Computed values

r2SCAN+rVV10 predicts that a gain peak (mostly the Ge-H stretch of GeH bonded to Ge and two Si) in the infrared difference spectrum (after less before, reacting groups only, field normal to the surface, 20 cm-1 line width) of the step SiH4(g) → SiH3* + H* (at the two atoms of one dimer (bare Ge and bare Ge)) on otherwise H-covered Si(001)-2×1 (2.4 nm² cell) (remark: the product may have lower forms) has a harmonic wavenumber of 2059 cm-1.